[HSE] monoclinic HfO2 (P21/c), interstitial Hf, net spin 0 μB at charge 0 and 1 μB at charge -1 (remark: such energies were too low in their lab check): vertical excitation energy from the defect level to the CBM, initial charge state -1 = 1.20 eV